First-principles data

Within r²SCAN-D4//ωB97X-D3(BJ), the F-loss channel forming SiH$_{2}$Br⁻ in DEA to gaseous SiH$_{2}$FBr (remark: not checked against measurements) is found to have a thermodynamic threshold energy at 0 K of 4.52 eV. Within CCSD(T)//ωB97X-D3(BJ), the gas-phase ion-pair formation e⁻ + ZrF3Cl → ZrF3⁺ + Cl⁻ + e⁻ (remark: not checked against measurements) is found to have a thermodynamic threshold energy at 0 K of 9.49 eV.